Computed values

| Compound | Space group | Functional | Computed band gap [eV] |
|---|---|---|---|
| AlRuIrO6 | P-31c | hybrid DFT (HSE06) | 0.59 |
| NiSc6S4 | Cmcm | DFT (r2SCAN) | 0.00 |
| HgOsO4 | C2/c | r²SCAN+rVV10 | 0.00 |
| perovskite GdCoO3 | - | hybrid DFT (HSE06) | 3.02 |
| BiAlBr6 | P-1 | hybrid DFT (HSE06) | 3.64 |
| LaAu3 | Pmmn | hybrid DFT (HSE06) | 0.00 |
| C14H13N3O3 | Cc | hybrid DFT (HSE06) | 2.64 |
| La2MnPd3As4 | P-4m2 | DFT (r2SCAN) | 0.00 |
| Rb2CaCeSe4 | P2/m | hybrid DFT (HSE06) | 1.74 |
| La2OsO5 | I4/m | hybrid DFT (HSE06) | 1.94 |
| Sr3YTi2O9 | P-3m1 | DFT (r2SCAN) | 0.00 |
| K2Fe(PO4)2 | P-3 | r²SCAN+U | 0.13 |
| KMnVBr6 | C2/c | hybrid DFT (HSE06) | 2.24 |
| Ir6Be5Si | Immm | hybrid DFT (HSE06) | 0.00 |
| CsNaO | P4/nmm | r²SCAN+rVV10 | 2.83 |
| Rb2PbHgO4 | C2 | hybrid DFT (HSE06) | 2.39 |
| CuMg4Al9Si9O36 | P2 | hybrid DFT (HSE06) | 4.35 |
| BaSrBiSbO6 | P-1 | hybrid DFT (HSE06) | 2.91 |
| Cd2Br3F | C2/m | hybrid DFT (HSE06) | 4.05 |
| YRhF7 | P21/c | hybrid DFT (HSE06) | 2.34 |
| C10H7O5W | P-1 | hybrid DFT (HSE06) | 2.82 |
| In3CrF6 | R-3 | hybrid DFT (HSE06) | 2.11 |
| KIn2CrF6 | Pnnm | hybrid DFT (HSE06) | 3.70 |
| C10H22MgO2 | C2/c | hybrid DFT (HSE06) | 4.57 |